Simulation summary

| crystal | space group | case | functional | result |
|---|---|---|---|---|
| monoclinic Sc₅InN₆ | C2/m, No. 12 | - | r2SCAN meta-GGA | lattice constant a 14.00 Å; lattice constant b 3.212 Å; lattice constant c 6.399 Å; density 5.021 g/cm³; mean distance to the nearest neighbour 2.238 Å; β of the conventional cell 103.2 ° |
| orthorhombic Ru₃Pt | Pmm2, No. 25 | - | DFT (PBEsol) | lattice constant a 2.716 Å; lattice constant b 4.304 Å; lattice constant c 4.697 Å; density 15.07 g/cm³; mean distance to the nearest neighbour 2.652 Å |
| tetragonal Ba₃Sn₂ | P4₃2₁2, No. 96 | uniaxially strained by -0.5% along [001] | r2SCAN meta-GGA | lattice constant a 6.676 Å; lattice constant c 17.97 Å; density 5.387 g/cm³; mean distance to the nearest neighbour 3.336 Å; shortest distance from Sn to its first shell of neighbours 2.973 Å; longest distance from Sn to its first shell of neighbours 2.973 Å |
| Sn3SiGe4 | Amm2 | - | DFT (PBE) | lattice constant a 4.287 Å; lattice constant b 8.584 Å; lattice constant c 12.19 Å; density 4.994 g/cm³; mean distance to the nearest neighbour 2.567 Å; shortest distance from Sn to its first shell of neighbours 2.631 Å |